DFT results

At the r2SCAN molecular dynamics level, the recoil ejection of HfF from the surface of rearranged form of amorphous HfO2 with F, then modified (O replaced by 2 F: 0.8 per nm²) (centre-of-mass kick of 16.41 eV on HfF along the outward normal, anchored by 2 Hf-O and 5 Hf-F bonds, Hf 1.77 Å under the highest atom, 1.19 nm² cell, 0 K, one trajectory, fragment defined as the kicked atoms plus attached ligands, excluding any that came off) (remark: may be off, as the trajectory didn't conserve energy well; a learned potential made the glass) shows a kinetic energy associated with the fragment's normal velocity at 136.73 fs of 3.47 eV, a kinetic energy associated with the fragment's normal velocity at 163.44 fs of 3.82 eV, a kinetic energy associated with the fragment's normal velocity at 189.04 fs of 5.13 eV and a kinetic energy associated with the fragment's normal velocity at 213.04 fs of 3.82 eV.